Calculated properties

the reaction Pt(acac)2(g) + 6/5 (CH3)2NNH2(g) → Pt(s) + 6/5 CH3NCH2(g) + 12/5 C2H2(g) + 6/5 HCN(g) + 4 CO(g) + 29/5 H2(g) (acac: acetylacetonate) was studied in rev-vdW-DF2 (remark: this method missed its lab check, putting depositions too far uphill), where its ZPE-uncorrected reaction energy (electronic energies only) equals 13.07 eV, its Gibbs free energy of reaction at 200 °C and 1 bar partial pressure of each gas equals 2.48 eV, its Gibbs free energy of reaction at 300 °C and 1 bar partial pressure of each gas equals 0.67 eV and its Gibbs free energy of reaction at 400 °C and 1 bar partial pressure of each gas equals -1.16 eV.